MACE-MPA-0 (machine-learned potential) predicts that the (110) surface of ScNi2Al (Fm-3m) (4.2 Å film) has a surface energy σ of 1.2 J/m^2.
HISS predicts that Mo5Nb7 (Cmmm, #65) has an average DOS within approximately ±0.4 eV of the Fermi level of 0.712 states/eV per atom.
optB88-vdW predicts that an isolated sheet of Zr2HfSTe5 (Cm, #8) (2-layer slab) (remark: doubtful) has a work function φ of 5.1 eV.
HSE06 gives a P-on-S substitution (PS) (site 1 of 2) in Zn4S2SeTe (Pm, #6) ((001) biaxial strain ε = -2.4% (a {10-10} plane of the underlying hexagonal structure), substituted fraction 1/8) (remark: doubtful: it includes the strain energy of another functional's geometry) an energy of substitution of 2.2 eV.